Simulation summary

crystal & symmetry & case & method & remark & result & expt. \\
\hline
Ti2V2C3 & C2/m & - & r2SCAN & - & magnetization M 0.0 μ_B/atom & - \\
TaZrC$_{2}$ & R$\bar{3}$m & - & r2SCAN & - & elongation of the Wulff polyhedron 1.01; particle flatness (Wulff model) 1; area fraction of the dominant facet family in the Wulff shape 100 %; average surface energy of the equilibrium crystal shape 1.67 J/m^2; E$_{form}$ (5 nm NP) -0.712 eV atom⁻¹; Wulff shape sphericity Ψ 0.81 & - \\
Ga$_{3}$AgMg$_{2}$ & Cmcm & (110) facet & r2SCAN & - & WF 3.8 eV & - \\
WTbSrKO$_{6}$ & F$\bar{4}$3m & - & HSE06 & 4f levels left out & calculated bandgap energy 4.0 eV & - \\
calcium ferrite (CaFe$_{2}$O$_{4}$) & - & - & r2SCAN+U+rVV10 & - & ΔH$_{f}$ -2.2 eV atom⁻¹ & formation enthalpy = -363.47 kcal/mol (single crystal, 298 K) \\
NpNa$_{4}$Se$_{5}$ & I4/m & - & r2SCAN & - & K$_{0}$ 27 GPa & - \\
V$_{2}$ScRb$_{3}$O$_{8}$ & P$\bar{3}$m1 & - & r2SCAN+rVV10 & - & volumetric mass density 3.90 g/cm3; E$_{compound}$ − E$_{competing}$ phases -32 meV/atom; cohesive energy 5.61 eV atom⁻¹ & - \\
InCo$_{2}$Gd$_{2}$ & Cmmm & - & r2SCAN & - & magnetization M 2.5 μ_B/atom & - \\
NbAg$_{3}$La$_{2}$Ca$_{3}$F$_{18}$ & Pm & - & r2SCAN & the magnetic order is undecided & max. atomic moment 1.01 μB; magnetization 0.06 T; min(E$_{non}$-FM) − E$_{FM}$ 0.0 meV per magnetic atom & - \\
Sn$_{3}$LiTe$_{4}$ & Cmmm & (201) facet & r2SCAN+rVV10 & - & γ$_{surf}$ 0.3 J/m^2 & - \\
silicon monoselenide & Cmc2$_{1}$ & - & r2SCAN & - & volumetric mass density 3.48 g/cm3; E$_{compound}$ − E$_{competing}$ phases 51 meV/atom; cohesive energy 3.94 eV atom⁻¹ & - \\
Pd$_{8}$Ge & I4/mmm & (110) facet & RPBE & - & γ$_{surf}$ 1.1 J/m^2 & - \\
Ag2CdSnSe2S2 & C2 & - & HSE06 & - & calculated direct band gap 1.02 eV; calculated E$_{gap}$ with SO coupling 0.98 eV & - \\
Zr$_{8}$C$_{4}$O$_{3}$ & R$\bar{3}$m & (0001) facet & LDA & - & γ$_{surf}$ 1.9 J/m^2 & - \\
ScCuBa$_{2}$O$_{4}$ & P4/mmm & - & r2SCAN+U & - & magnetization M 0.0 μ_B/atom & - \\
CdGeAsP & I212121 & - & r2SCAN+rVV10 & - & mean atomic volume 24 Å^3/atom & - \\
Sc$_{3}$SbTe$_{2}$ & R$\bar{3}$m & - & r2SCAN+rVV10 & - & mean atomic volume 25 Å^3/atom & - \\
BiLi$_{3}$Br$_{6}$ & C2/m & - & r2SCAN+rVV10 & - & calculated bandgap energy 3.5 eV & - \\
Y3In5S12 & P21/m & - & r2SCAN & - & shear modulus G 27 GPa; elastic modulus (E) 70 GPa & - \\
Cu2HfSn & P63/mmc & (10-12) surface & r2SCAN & - & γ$_{surf}$ 1.4 J/m^2 & - \\
InCa & I4/mmm & - & r2SCAN & - & shear modulus G 24 GPa; elastic modulus (E) 60 GPa & - \\
VCaP$_{2}$O$_{7}$ & P$\bar{1}$ & - & r2SCAN+U & - & ΔH$_{f}$ -2.8 eV atom⁻¹ & - \\
Y$_{5}$Ge$_{4}$ & Cmce & - & r2SCAN & - & volumetric mass density 5.57 g/cm3; E$_{compound}$ − E$_{competing}$ phases 10 meV/atom; cohesive energy 5.01 eV atom⁻¹; DOS at E$_{F}$ 0.43 per eV per atom & - \\
ZrCoIn & Pmma & - & r2SCAN+rVV10 & - & volumetric mass density 8.31 g/cm3; E$_{compound}$ − E$_{competing}$ phases 50 meV/atom; cohesive energy 4.86 eV atom⁻¹; DOS at E$_{F}$ 0.54 per eV per atom & - \\
Sc3IrC4 & C2/m & (001) surface & r2SCAN & - & γ$_{surf}$ 1.8 J/m^2 & - \\
Zr2NiGa3 & Cm & - & r2SCAN & - & K$_{0}$ 133 GPa & - \\
CdSc2Se4 & Fd-3m & - & HSE06 & - & calculated direct band gap 1.35 eV; calculated E$_{gap}$ with SO coupling 1.20 eV & - \\
AlIn$_{3}$Pd$_{9}$Mn$_{3}$ & Pm$\bar{3}$m & - & r2SCAN & - & K$_{0}$ 146 GPa & - \\
Ti$_{2}$N$_{2}$F & I4/mmm & - & r2SCAN & - & shear modulus G 122 GPa; elastic modulus (E) 310 GPa & - \\
Nb$_{2}$TaO$_{6}$ & P4$_{2}$/mnm & - & PBEsol & - & shear modulus G 101 GPa; elastic modulus (E) 267 GPa & - \\
Y2MnOs3 & P6_3/mmc & - & r2SCAN & - & shear modulus G 48 GPa; elastic modulus (E) 132 GPa & - \\
HfTiC2 & R-3m & - & r2SCAN & - & shear modulus G 189 GPa; elastic modulus (E) 452 GPa & - \\